Computed values

Crystal & Symmetry & Case & Functional & Remark & Result \\
\hline
O vacancy near the interface of monoclinic HfO$_2$ with its (001) face on amorphous SiO$_2$ & - & 0.6 Å deep in the a-SiO$_2$ layer measured from interface 1, bonded to 1 Hf and 1 Si & DFT-HSE06 & one site in one model; this method missed its lab check; includes rebonding & configuration-coordinate difference ΔQ between the +2 and 0 charge states 12.5 amu^½ Å \\
monoclinic hafnia & P2$_1$/c, No. 14 & iridium-on-hafnium substitution, total spin moment of 0 μB in the -1 charge state and 1 μB in the -2 charge state & DFT-r2SCAN & one charge is never the lowest (negative U) & configuration-coordinate difference ΔQ between the q = -1 and q = -2 equilibrium geometries 15.57 amu^½ Å; maximum ionic displacement between the -1 and -2 charge states 1.04 Å \\
beta-silicon nitride & - & sulfur-on-nitrogen substitution, 3-fold Si-coordinated N site, mean distance 1.73 Å, total magnetic moment 1 μB for q = 0 and 0 μB for q = -1 & DFT-HSE06 & one charge is never the lowest (negative U) & configuration-coordinate difference ΔQ between the q = 0 and q = -1 equilibrium geometries 2.22 amu^½ Å; maximum ionic displacement between the 0 and -1 charge states 0.38 Å \\
silicon & - & substitutional palladium impurity, total spin moment of 0 μB in the 0 charge state and 1 μB in the -1 charge state & DFT-HSE06 & the spin is unsure & configuration-coordinate difference ΔQ between the q = 0 and q = -1 equilibrium geometries 2.90 amu^½ Å; maximum ionic displacement between the 0 and -1 charge states 0.17 Å \\
4H-silicon carbide & - & osmium-on-silicon substitution, k-type Si site, M = 1 μB (q = +1), M = 0 μB (q = 0), metastable structure at q = 0 & DD-r2SCAN & - & configuration-coordinate difference ΔQ between the q = +1 and q = 0 equilibrium geometries 0.53 amu^½ Å; maximum ionic displacement between the +1 and 0 charge states 0.04 Å \\
extra O atom at an interstitial site near the amorphous HfO$_2$/amorphous In$_3$GaZn$_2$O$_8$ interface & - & at a depth of 2.8 Å in amorphous HfO$_2$ from interface 1, bonded to 3 Hf + 1 O for q = +2 and to 3 Hf for q = -2 & DFT-HSE06 & one site in one model; one charge is only metastable; the glass itself may hold the carrier; the defect moves or rebonds away from this site; a charge may be bound only by the small cell; this method missed its lab check; includes rebonding & configuration-coordinate difference ΔQ between the +2 and +1 charge states 5.9 amu^½ Å \\
zinc-blende GaP & F-43m & W on Ga's site, net spin 1 μB at charge 0 and 0 μB at charge -1 & DFT-HSE06 & - & configuration-coordinate difference ΔQ between the q = 0 and q = -1 equilibrium geometries 0.93 amu^½ Å; maximum ionic displacement between the 0 and -1 charge states 0.03 Å \\
InGaZnO4 & P2/m & Se on O's site, with its cations ordered, on the O site with 2 Ga + 2 Zn neighbours at a mean 2.03 Å, net spin 1 μB at charge +3 and 0 μB at charge +2, in a metastable form at charge +3 & DD-r2SCAN & one charge is never the lowest (negative U) & configuration-coordinate difference ΔQ between the q = +3 and q = +2 equilibrium geometries 5.05 amu^½ Å; maximum ionic displacement between the +3 and +2 charge states 0.28 Å \\
β-gallium(III) oxide & - & arsenic-on-oxygen substitution, O site type: 3 × Ga at mean 1.87 Å, spin polarization 0 μB at q = +1 and 1 μB at q = 0, metastable minimum used for q = 0 & DFT-HSE06 & one charge is never the lowest (negative U) & configuration-coordinate difference ΔQ between the q = +1 and q = 0 equilibrium geometries 3.31 amu^½ Å; maximum ionic displacement between the +1 and 0 charge states 0.47 Å \\
gallium nitride & - & germanium-on-nitrogen substitution, total spin moment of 2 μB in the +3 charge state and 3 μB in the +2 charge state & DD-r2SCAN & one charge is never the lowest (negative U); the same atoms are lower as another defect; the spin is unsure & configuration-coordinate difference ΔQ between the q = +3 and q = +2 equilibrium geometries 8.09 amu^½ Å; maximum ionic displacement between the +3 and +2 charge states 0.69 Å \\
α-aluminum oxide & R$\bar{3}$c, No. 167 & phosphorus-on-aluminum substitution, total spin moment of 1 μB in the +1 charge state and 0 μB in the 0 charge state & DFT-HSE06 & one charge is never the lowest (negative U) & configuration-coordinate difference ΔQ between the q = +1 and q = 0 equilibrium geometries 1.64 amu^½ Å; maximum ionic displacement between the +1 and 0 charge states 0.14 Å \\
V_O near the a-Al$_2$O$_3$/a-SiO$_2$ interface & - & layer: amorphous Al$_2$O$_3$, distance from interface 1: 4.4 Å, bonded atoms: 3 Al & DFT-HSE06 & one site in one model; the glass itself may hold the carrier; this method missed its lab check; includes rebonding & configuration-coordinate difference ΔQ between the 0 and -2 charge states 15.8 amu^½ Å \\
zincblende SiGe & - & interstitial boron, ordered alloy, total magnetic moment 1 μB for q = 0 and 0 μB for q = -1, metastable configuration for q = 0 & HISS & one charge is never the lowest (negative U) & configuration-coordinate difference ΔQ between the q = 0 and q = -1 equilibrium geometries 4.33 amu^½ Å; maximum ionic displacement between the 0 and -1 charge states 0.46 Å \\
α-quartz SiO2 & P3221 & As on Si's site next to a vacancy of O, net spin 0 μB at charge +1 and 1 μB at charge 0, in a metastable form at charge +1 & HISS & - & configuration-coordinate difference ΔQ between the q = +1 and q = 0 equilibrium geometries 7.00 amu^½ Å; maximum ionic displacement between the +1 and 0 charge states 0.58 Å \\
O vacancy near where Al$_2$O$_3$ meets the (0001) face of 4H-SiC & - & 4.3 Å inside the a-Al$_2$O$_3$ layer, measured from interface 2 with the C-face (000$\bar{1}$) of 4H-SiC, site bonded to 3 Al atoms & DFT-HSE06 & one site in one model; not converged with the cell's size; a lower structure may be missing; this method missed its lab check; includes rebonding & configuration-coordinate difference ΔQ between the +2 and 0 charge states 10.8 amu^½ Å \\
V_O near the a-HfO$_2$/a-InGaZnO$_4$ interface & - & layer: amorphous HfO$_2$, distance from interface 2: 1.8 Å, bonded atoms: 3 Hf & DFT-HSE06 & one site in one model; one charge is only metastable; the defect moves or rebonds away from this site; the carrier is trapped on other atoms nearby; not converged with the cell's size; a lower structure may be missing; this method missed its lab check; includes rebonding & configuration-coordinate difference ΔQ between the +2 and 0 charge states 29.5 amu^½ Å \\